Computed values

Calculations on Ho₅PS₄ (I4/m) with r²SCAN yield a bulk modulus of 104 GPa.
With r²SCAN, we obtain for S₄Sc₂Y (Cmcm) a net magnetic moment of 0.0 μB per atom.
Calculations on Y4Co3Ga16 (P4/mmm) with a learned potential, on slabs that it relaxed and DFT didn't yield a mean surface energy of the equilibrium shape, from slabs that a learned potential relaxed and DFT didn't of 1.50 J/m², a share of the equilibrium shape on its main form of face, from slabs that a learned potential relaxed and DFT didn't of 21 %, a flatness of the equilibrium shape, from slabs that a learned potential relaxed and DFT didn't of 1.1, an elongation of the equilibrium shape, from slabs that a learned potential relaxed and DFT didn't of 1 and a sphericity of the equilibrium shape, from slabs that a learned potential relaxed and DFT didn't of 0.97.
With HSE06, we obtain for Hg₂MgSe₄Zn (I4̄) (temperature: 300) a lattice thermal conductivity in its best direction at 300 K by the Boltzmann equation in HSE06 of 1.36 W/(m K), a mean lattice thermal conductivity with one isotope of each element at 300 K by the Boltzmann equation in HSE06 of 1.33 W/(m K), a share of the heat-carrying phonons' scattering that is by four-phonon collisions at 300 K by the Boltzmann equation in HSE06 of 30.0 %, a free path beyond which half of the heat is carried at 300 K by the Boltzmann equation in HSE06 of 82.4 nm, a lattice thermal conductivity along a at 300 K by the Boltzmann equation in HSE06 of 1.29 W/(m K) and a lattice thermal conductivity along b at 300 K by the Boltzmann equation in HSE06 of 1.29 W/(m K).